First-principles data

substitutional Nb at the Rh site 4.3 Å below the Al/Rh-terminated RhAl(110) surface was studied in RPBE on rescaled rev-vdW-DF2 geometries (remark: the same calculation in rev-vdW-DF2 missed its lab check on pure metals), where its energy to replace one rhodium atom with niobium using the elemental solids as reservoirs equals 3.10 eV.
The reaction Sc(CH3CN)* + CH3CN(g) → Sc(CH3CN)2* at a top Sc atom (originally bonded to 5 F) on ScF3(100) (5-fold-coordinated site) (1.62 nm² slab cell) was studied in rev-vdW-DF2//r²SCAN+rVV10 (remark: not checked against measurements; a state may be metastable; includes a rearrangement of the surface), where its reaction energy for uptake of the ligand equals -0.31 eV.
The reaction Si-H + H2 → Si-H + H2 of one molecule with one Si-H bond in amorphous SiCN:H dielectric whose H atomic fraction is 21% (represented by Si46N32C26H28) (lowest value found among bonds of this type) was studied in rev-vdW-DF2 on r²SCAN+rVV10 geometries (remark: the same calculation in r2SCAN+rVV10 missed its lab check on reaction energies; the glass is a bond-switching model; this glass's gap and easiest reactions may be those of defects; an exchange, so it measures only a rearrangement of the glass), where its net reaction energy (zero at infinitely separated molecule and glass, byproduct evolved as free gas, exothermic negative) equals 0.00 eV.
CH3CH2I on the (0001) surface of ruthenium precovered with 9.8 oxygen atoms per nm² (slab cell with a surface area of 1.02 nm²) was studied in r²SCAN+rVV10//rev-vdW-DF2 (remark: the same calculation in rev-vdW-DF2 missed its lab check on clean surfaces), where its adsorption energy, with more negative values meaning stronger binding equals -1.45 eV and its change in E_ads with respect to the pristine surface (positive = less strongly bound) equals 0.19 eV.
Within dielectric-dependent r²SCAN hybrid on r²SCAN geometries, B on Al's site at the Al core of the 30° Shockley partial in AlAs (F-43m) (Burgers vector 1/6⟨112⟩, line along ⟨110⟩, glide plane (111), core structure: glide set, with its core atoms paired along the line, one defect per 16.1 Å of line) (remark: the same calculation in r2SCAN missed its lab check in Si) is found to have a dislocation binding energy of the defect with charge 0, positive if attractive of 0.75 eV.
Within rev-vdW-DF2, the band of the Si-S stretch of S bonded to Ge and Si (one mode per cell) at the reacting site after the step S-H* + SiMe3(NMe2) → S-SiMe3* + HNMe2 on dimerized Ge(100)-(2×1) slab with one Ge–SH and one Ge–H bond per dimer (all Ge–SH on the same side of the row) (1.3 nm² per periodic cell) (remark: the product may have lower forms) is found to have a ν̃_harm of 433 cm^-1.
Within LAK on r²SCAN geometries, an O atom (bonded to 4 In; 2.67 Å from the defect) at interstitial H (charge -1; as H on metal; nearest metals Zn at 1.6 Å, In at 2.4 Å, Ga at 2.9 Å, In at 3.0 Å and In at 3.0 Å) in amorphous mixed oxide of indium, gallium and zinc in the atomic proportions 4:1:1 (remark: such values missed their lab check; a learned potential made the glass; usually not the lowest form at this charge) is found to have a ¹⁷O quadrupolar coupling constant C_Q of 2.10 MHz.
the aqueous oxidation of the Si-Si bond of Si(OH)2-Si on an edge of a ten-atom cage cut from silicon and capped with H, as on a (100) face (a cluster model of silicon) by H2O2 with NH3 (3 further explicit waters, etchant at 1 mol/L, its parts already together, multistep oxidation) was studied in ωB97M-V/SMD//B3LYP-D4 (remark: this method missed its lab check), where its activation free energy at 25 °C (largest rise from the reactants or any earlier minimum) equals 45.5 kJ mol⁻¹ and its base-10 logarithm of the per-bond Eyring rate in s⁻¹ at 25 °C and a pre-associated etchant concentration of 1 mol L⁻¹ equals 4.8.
Within DD-PBE0 on HSE06 geometries, Ir on Si's site in zinc-blende SiGe (F-43m) (an ordered alloy, charge 0, spin 1/2, about C3v symmetry, nucleus: Si with 4 Ge at 2.40 Å, 6.9 Å from the atom with the most spin, mean of 3 alike) is found to have an integrated spin magnetization in the atom's Voronoi volume of 0.003 electrons.
A nearest-neighbor Mg(Si)–Ti(Si) pair in 4H-SiC (P6_3mc, no. 186) (on two quasi-cubic Si lattice sites, total spin moment 2 μB in the 0 charge state and 1 μB in the -1 charge state) was studied in HISS (remark: the spin is unsure; this method missed its lab check), where its (0/-1) acceptor level above the valence band equals 0.86 eV and its (0/-1) acceptor level below the conduction band equals 2.82 eV.
a single Ga adatom on bare cubic TaN(100), distorted was studied in r²SCAN+rVV10 (remark: this method missed its lab check on barriers; the slab's magnetism may be an artefact; a soft, vacancy-free slab, unlike the real crystal), where its adatom migration barrier for hopping in the most favourable direction equals 0.457 eV and its hopping barrier in the direction with the second-lowest diffusion barrier equals 0.562 eV.
Within RPBE on rescaled r²SCAN geometries, a pair of substitutional iridium (replacing copper) and interstitial nitrogen atoms in Cu (Fm-3m, no. 225) (cell with 108 lattice sites, defect–defect distance 1.95 Å, 4 bridging host atoms, N 5-fold coordinated to Cu) (remark: not checked against measurements; may not be converged with the k-mesh) is found to have an E_b (positive if bound) of 0.054 eV.
A Mn(Ga) center in corundum-type Ga2O3 (charge state +1, 3 unpaired electrons, free-carrier scattering neglected, directionally averaged) was studied in HSE06 (partly with r²SCAN force constants) + T-matrix and Boltzmann transport (remark: the same calculation in r2SCAN missed its lab check on dopants that give free carriers; the defect's scattering is probably a little low; leaves out scattering by the defect's spin or reorientation), where its k_L (300 K, defect conc. 1e17 cm⁻³) equals 14.7 W m-1 K-1, its lattice thermal conductivity (LTC) with 1 × 10^18 defects/cm^3 at T = 300 K equals 14.7 W m-1 K-1, its phonon contribution to the thermal conductivity at 300 K with 1 × 10¹⁹ defects per cm³ equals 14.6 W m-1 K-1, its lattice contribution to the thermal conductivity at 300 K with 1 × 10²⁰ defects per cm³ equals 14.2 W m-1 K-1 and its κ_lat(300 K) at a defect concentration of 1×10²¹ cm⁻³ equals 11.3 W m-1 K-1.
A nearest-neighbor Cd(Ga)–Cd(Ga) pair in GaP (charge -1, spin 1/2, about C2v symmetry, nucleus: P with 4 Ga at 2.36 to 2.37 Å, 7.72 Å from the atom with the most spin, mean of 2 alike) was studied in HSE06, where its integrated spin magnetization in the atom's Voronoi volume equals 0.026 electrons, its integrated s spin density inside the atomic PAW sphere equals 0.001 electrons and its p-orbital spin population in the atom's PAW sphere equals 0.017 electrons.
The band of the Zn-O stretch of OH bonded to Zn (mixed with the Zn-O stretch of O bonded to Si and Zn; one mode per cell) at the reacting site before the step Zn-O-H* + HfCl4 → Zn-O-HfCl3* + HCl (earlier: ZnMe2 binds at O-H and loses Me as CH4, then H2O replaces the grafted group's Me with OH, releasing CH4) on (101) surface of α-cristobalite SiO2 with 4.9 Q³ silanols/nm² (1.6 nm² per periodic cell) was studied in r²SCAN+rVV10 (remark: not checked against measurements; less sure, as it couples to atoms that were held), where its IR intensity per cell with the field normal to the surface equals 1.7 km/mol.
Within PBEsol ΔSCF on r²SCAN+rVV10 geometries, a surface Ti atom (bonded to 5 O, and to N of the adsorbate; 1.5 Å below the adsorbate-free surface's top heavy atom) beside intact adsorbed imidazole on hydroxylated anatase TiO2 (001) facet with 4.7 singly coordinated OH groups per nm² (areal coverage of 0.78 per square nanometer) (remark: the real surface's full reconstruction is left out; less sure for a transition metal in a compound) is found to have a ΔE_B(Ti 2p3/2) relative to the substrate line of 0.01 eV.
Within PBEsol on r²SCAN geometries, the recoil ejection of MoN from the surface of surface obtained by adding 3.6 N atoms per nm² to bare Mo(110) (kick along the outward normal to the group MoN as a whole with ligands that it shared with its neighbours, which has 10 Mo-Mo and 2 N-Mo bonds to the surface and whose Mo lies 1.08 Å below the highest atom, 0.84 nm² cell at 0 K) (remark: the same calculation in r2SCAN missed its lab check on differences between elements' cohesive energies) is found to have a frozen-fragment dissociation energy for loss of neutral MoN of 12.05 eV.
[NbO(C2H3O2)(OH)2(H2O)2] = [NbO(C2H3O2)(OH)3(H2O)]⁻ + H⁺ in aqueous solution (ligand, in any protonation state: acetate) was studied in r²SCAN-D4/SMD//B3LYP-D4 with 12 explicit outer waters (remark: the same calculation in ωB97M-V/SMD missed its lab check; the method's mean absolute error on like measurements is 2.6 log units), where its pKa (25 °C) equals 3.1.
Within rev-vdW-DF2, the reaction Ni(tmeda)Cl* → Ni(tmeda)* + Cl* on Ni(111) (tmeda: tetramethylethylenediamine) is found to have a stretched Ni-Cl bond length in the TS geometry (bond breaking) of 2.95 Å, a magnitude of the imaginary frequency at the transition state in the rigid-slab approximation of 65 cm^-1, a net adsorbate charge at the transition state from Bader analysis of 0.06 e and a ZPE(TS) − ZPE(reactant state) of -0.01 eV.
Within HSE06 on r²SCAN geometries, an O atom (bonded to 1 In, 2 Ga and 1 Zn at 1.91 to 2.15 Å) in amorphous mixed oxide of indium, gallium and zinc in the atomic proportions 2:3:1 (quenched, defect-free, sample ID 5) (remark: such values missed their lab check; a learned potential made the glass) is found to have a ¹⁷O quadrupolar coupling constant C_Q of -2.20 MHz.
Within rev-vdW-DF2, MoBr4 on silicon-terminated tetragonal MoSi2(112) with a pre-existing N(CH3)2 coverage of 4.0 per nm² (slab cell with a surface area of 1.24 nm²) (remark: this method missed its lab check on clean surfaces; an adsorbed state may be short-lived; it may split as it lands; it binds differently on the clean surface) is found to have a change in E_ads with respect to the pristine surface (positive = less strongly bound) of 2.46 eV.
Within rev-vdW-DF2//r²SCAN+rVV10, ZnEt2 adsorbed on hydroxylated α-Al2O3(1-102), with 4.1 terminal OH and 4.1 bridging OH per nm² (not dissociated, surface concentration 0.82E14 cm-2) (remark: not checked against measurements) is found to have an E_ad (negative values indicate attraction to the surface) of -0.92 eV.
the dissociation of adsorbed AlH(CH3)2 into adsorbed AlH(CH3) and CH3 on the Al/Ni-terminated NiAl(110) surface bearing 1.2 N,N'-diisopropylacetamidinate (iPr-amd) per nm² (1.64 nm² cell, iPr-amd: N,N'-diisopropylacetamidinate) was studied in RPBE//rev-vdW-DF2 (remark: this method puts whole depositions too far uphill), where its ΔE of reaction with adsorbates at infinite separation equals 0.26 eV.
An O atom (bonded to 3 In and 1 Ga; 3.37 Å from the defect) at an O vacancy (charge +2; the missing O was bonded to 3 In; nearest metals In at 2.2 Å, In at 2.3 Å, In at 2.5 Å, In at 3.4 Å and In at 3.4 Å) in amorphous oxide of In and Ga in the atomic ratio 2:1 was studied in LAK on r²SCAN geometries (remark: such values missed their lab check; a learned potential made the glass), where its ¹⁷O quadrupolar coupling constant C_Q equals -3.42 MHz.